Calculated properties

thermal ALD of Ir on Ir(111) from Ir(Me-amd)(CO)2, then AlH3(N(CH3)3), doses: 10 Pa for 2 s then 100 Pa for 10 s, with 5 s purges, Me-amd: N,N'-dimethylacetamidinate / a mean-field microkinetic model on optB88-vdW//rev-vdW-DF2 (worse than guessing on published processes) (remark: this model missed its lab check; the model has no sink for the precursor's carbon, so any that stays limits growth; unlimited, CVD-like growth from an endless supply of gas, off the film's composition, with solid C favoured; the co-reactant alone keeps depositing its own metal) / net per-cycle Ir growth at 300 °C 90 atoms/nm² / net per-cycle Ir growth at 400 °C 980 atoms/nm²